First-principles data

Formula; Space group; Functional; λ⟨ω²⟩ (r2SCAN) [meV²]; Allen-Dynes logarithmic average frequency ωln calculated with the r2SCAN functional [meV]
Zr2CS MAX phase; P63/mmc; DFT-r2SCAN; 242; 30.5
monoclinic Ba3Sn2N2; P21/m; DFT-r2SCAN; 141; 14.8